DFT results

Q: What does r2SCAN+rVV10 give for the (110) surface of RuCoGaGe [F-43m] (6.2 Å film)?
A: The surface energy per unit area is 1.58 J/m^2.

Q: What does HISS give for the GaZrSe(100) surface [P4/nmm] (7.3 Å film) (remark: doubtful: it includes the strain energy of another functional's geometry)?
A: The surface energy per unit area is 1.44 J/m^2.

Q: What does optB88-vdW give for the AgRuScY(110) surface [P4mm] (7.0 Å film) (remark: doubtful: it includes the strain energy of another functional's geometry)?
A: The surface energy per unit area is 1.52 J/m^2.

Q: What does vdW-DF3-opt1 give for the BiHfMg(100) surface [P4/nmm] (10.8 Å film) (remark: doubtful: it includes the strain energy of another functional's geometry)?
A: The surface energy per unit area is 1.21 J/m^2.

Q: What does MACE-MPA-0 (machine-learned potential) give for the TiSrO3(11-20) surface [R-3] (10.7 Å film)?
A: The surface energy per unit area is 0.54 J/m^2.

Task: estimate the DFT (LDA) result for the Zr2N2O(101) surface [I4/mmm] (3.8 Å film) (remark: doubtful: it includes the strain energy of another functional's geometry).
Answer: surface energy per unit area 1.10 J/m^2

Q: What does PET-OMat-S (machine-learned potential) give for the Cu2Ag3(101) surface [P4/mmm] (11.1 Å film)?
A: The surface energy per unit area is 1.08 J/m^2.

Q: What does DFT-HSE06 give for the In2PAs(110) surface [P4/mmm] (11.1 Å film) (remark: doubtful: it includes the strain energy of another functional's geometry)?
A: The surface energy per unit area is 0.34 J/m^2.

Q: What does DFT-r2SCAN give for the Ti3Zr2Ge4(010) surface [P21/c] (13.8 Å film)?
A: The surface energy per unit area is 2.17 J/m^2.

Task: estimate the DFT-r2SCAN result for the (11-20) surface of In3PSb2 [P-3m1] (6.0 Å film) (remark: doubtful: it includes the strain energy of another functional's geometry).
Answer: surface energy per unit area 0.60 J/m^2

Q: What does DFT-r2SCAN give for the Sc2Si3(100) surface [Fdd2] (9.0 Å film)?
A: The surface energy per unit area is 1.16 J/m^2.

Task: estimate the r2SCAN+SOC result for the Ir4Ti4Zr5(110) surface [I4/m] (14.9 Å film) (remark: doubtful: it includes the strain energy of another functional's geometry).
Answer: surface energy per unit area 2.21 J/m^2

Task: estimate the PET-OMat-S (machine-learned potential) result for the (100) surface of Ba2Bi [I4/mmm] (10.4 Å film).
Answer: surface energy per unit area 0.25 J/m^2

Q: What does DFT-PBEsol give for the (100) surface of Ba2HoTaO6 [I4/m] (5.9 Å film)?
A: The surface energy per unit area is 1.01 J/m^2.

Task: estimate the DFT-r2SCAN result for the PbO2(001) surface [C2/m] (8.4 Å film).
Answer: surface energy per unit area 0.86 J/m^2

Q: What does SevenNet-0 (machine-learned potential) give for the Ru4VZr5(110) surface [P4/mmm] (9.1 Å film)?
A: The surface energy per unit area is 1.65 J/m^2.

Task: estimate the DFT-HSE06 result for the PdPtMg4Ge2(11-20) surface [P-6m2] (6.6 Å film) (remark: doubtful: it includes the strain energy of another functional's geometry).
Answer: surface energy per unit area 1.01 J/m^2

Q: What does DFT-r2SCAN give for the RhMnTiHf(110) surface [P4mm] (8.7 Å film) (remark: doubtful)?
A: The surface energy per unit area is 2.05 J/m^2.

Task: estimate the MACE-MPA-0 (machine-learned potential) result for the Al2GaCo3(110) surface [P4/mmm] (4.0 Å film).
Answer: surface energy per unit area 1.96 J/m^2

Q: What does PET-OMat-S (machine-learned potential) give for the YGe3(100) surface [Cmcm] (4.0 Å film)?
A: The surface energy per unit area is 0.89 J/m^2.

Task: estimate the DFT-HSE06 result for the AlCo2Si(110) surface [P4/mmm] (7.6 Å film) (remark: doubtful: it includes the strain energy of another functional's geometry).
Answer: surface energy per unit area 2.20 J/m^2

Task: estimate the DFT-PBEsol result for the (10-10) surface of NiAs-type AlP [P63/mmc] (15.5 Å film).
Answer: surface energy per unit area 1.21 J/m^2

Task: estimate the r2SCAN+D3(BJ) result for the NbGeAs(100) surface [P4/nmm] (8.9 Å film).
Answer: surface energy per unit area 1.98 J/m^2

Task: estimate the PET-OMat-S (machine-learned potential) result for the AuPt2(0001) surface [P-3m1] (7.0 Å film).
Answer: surface energy per unit area 1.37 J/m^2